clean (10-10) facet of AlN, ordered monolayer of the alcohol C8H18O (R-OH → RO* + H*, R = octyl, H* on a surface anion), packing density 3.24 molecules/nm², 1 per supercell by rev-vdW-DF2 (remark: not checked against measurements) => grafting energy per molecule from the vapour onto the ungrafted surface (favourable when negative) -3.73 eV, grafting energy per unit area from the vapour onto the ungrafted surface (negative = favourable) -12.1 eV/nm²
cubic ordered ZnSe<sub>0.25</sub>S<sub>0.75</sub> (space group P-43m, #215), Pt-for-Zn substitution (Pt<sub>Zn</sub>), alloy with an ordered atomic arrangement by r2SCAN with HSE06 band edges => 0–0 transition energy for hole capture starting from charge state -1 1.78 eV, reorganisation energy λ for hole capture by a centre of charge -1 0.51 eV, mean energy of the phonons coupled to hole capture by a centre of charge -1 18 meV, lower bound to the Huang-Rhys S factor for hole capture at a centre in charge state -1 28.3, classical energy barrier for hole capture by multiphonon emission at charge -1 0.81 eV, emission bandwidth at 300 K for hole capture by a center of charge -1 0.39 eV
CuAu-I ordered InGaAs2 (space group P-4m2), Re on Ga's site, net spin 1 μB at charge +1 and 0 μB at charge 0 by HISS (remark: such barriers missed their lab check, and real ones can be far lower) => classical activation energy for electron capture at charge +1, from the CC diagram 0.38 eV, Marcus barrier for electron capture in charge state +1 0.41 eV, classical barrier for hole capture at charge state 0 (configuration-coordinate diagram) 0.57 eV, activation barrier for capture of a hole at charge 0, Marcus model 0.51 eV
the reaction CH3CH2CH3* → CH3CHCH3* + H* on Al/Cu-terminated η2-CuAl(001) (axes b < c < a) by harmonic transition-state theory on optB88-vdW//rev-vdW-DF2 (remark: the same calculation in rev-vdW-DF2 missed its lab check on barriers) => log₁₀ of the forward rate constant k<sub>f</sub> (s⁻¹) at 200 °C -0.8, log₁₀ of the forward rate constant k<sub>f</sub> (s⁻¹) at 300 °C 1.4, log₁₀ of the forward rate constant k<sub>f</sub> (s⁻¹) at 400 °C 2.9, log10 of the reverse rate constant in s⁻¹ at 300 °C, per site at unit coverages 0.4, log10 of the probability of reaction per surface impingement from the gas at 300 °C -10.5